First-principles data

Compound	Symmetry	Theory	Average DOS within approximately ±0.2 eV of the Fermi level [states/eV per atom]
AuMgPt4	P-6	PBE	0.658